DFT results

Within r2SCAN meta-GGA, SrEuGe4 (space group No. 119) (remark: doubtful: it includes the strain energy of another functional's geometry) is found to have an enthalpy of formation of -0.6 eV atom⁻¹.
Within DFT-LDA, a neutral B interstitial in MgCuSn (space group F-43m) (24-atom cell) is found to have a N(E) within ~0.4 eV of E_F of 0.313 states/eV per atom.
Within HSE06@PBE, ferroelectric lithium niobate (space group No. 161) is found to have a theoretical direct gap E_g,dir of 5.516 eV. In experiments on it, the smallest direct gap is 4.0 eV (single crystal, 298 K, direct transition).
Within DFT-LDA, the (110) surface plane of ruthenium (Ru) (space group No. 225) (slab thickness = 13.2 Å) is found to have a specific surface energy of 3.4 J/m².